According to HSE06 hybrid DFT, the Nb-Co compound NbCo<sub>3</sub> (#69) (remark: doubtful) has an average volume per atom of 13.2 A^3/atom.
At the r2SCAN meta-GGA level, Ga4PAsSb2 (R3m) (remark: without LO-TO splitting) shows a highest optical phonon frequency at Γ of 352 cm-1.
According to PET-OMat-S (machine-learned potential), BeZn<sub>3</sub>S<sub>4</sub> (beryllium zinc sulfide) (#215) has a v<sub>L</sub> (polycrystal) of 5.842 km/s, a transverse sound velocity v<sub>t</sub> of the polycrystalline aggregate of 3.258 km/s and a Debye characteristic temperature from elastic data of 407.3 K.
According to r²SCAN+rVV10, HfWMo2Se8 (C2) has an average volume per atom of 21.7 A^3/atom.
At the DFT-LDA level, InGa<sub>3</sub>As<sub>3</sub>N (#6) (remark: doubtful: it includes the strain energy of another functional's geometry) shows a formation enthalpy of -0.26 eV atom⁻¹.
At the PET-MAD-S 1.6 (machine-learned potential) level, CuPt-ordered Ga<sub>0.5</sub>Al<sub>0.5</sub>As (#160) shows a formation enthalpy of -0.53 eV atom⁻¹.
At the MACE-MPA-0 (machine-learned potential) level, Sc<sub>2</sub>Rh<sub>3</sub>Ge (scandium rhodium germanide) (#166) shows an average volume per atom of 16.6 A^3/atom.
According to r2SCAN meta-GGA, strontium hafnate (#63) (-1.5% biaxial strain parallel to (001)) has a maximum distance from Sr to its first-shell neighbors of 2.659 angstrom and a lattice strain perpendicular to the (001) planes of 0.814 %.
At the DFT (PBEsol) level, MnP-type palladium monosilicide (#62) (-2.4% biaxial strain parallel to (100)) (remark: doubtful) shows an E(ε) − E(0) of 12.94 meV per atom.
At the TM level, CsTlO<sub>2</sub> (cesium thallium oxide) (#166) shows an average volume per atom of 18.3 A^3/atom.
According to r2SCAN meta-GGA, Na<sub>3</sub>HF<sub>2</sub> (#164) has an average volume per atom of 12.6 A^3/atom.
At the MACE-MPA-0 (machine-learned potential) level, Rb<sub>2</sub>PdSeS (#12) shows an isotropic shear modulus μ (Hill approximation) of 11.85 GPa, a Young's modulus (Voigt–Reuss–Hill average) of 31.07 GPa, a maximum zone-centre vibrational frequency of the computational cell of 290.0 cm-1, a Rb<sub>2</sub>PdS<sub>2</sub>–Rb<sub>2</sub>PdSe<sub>2</sub> mixing energy (Immm endmembers as reference) of 5.987 meV per atom, a polycrystalline Poisson's ratio ν (Hill average) of 0.311 and a v<sub>L</sub> (polycrystal) of 3.118 km/s.